manganese metasilicate clinopyroxene, (1 1 0) slab | r2SCAN+U | VBM depth below vacuum: 6.14 eV
orthorhombic radium carbonate [Pmmn], (1 0 0) slab | r2SCAN+rVV10 | VBM depth below vacuum: 4.55 eV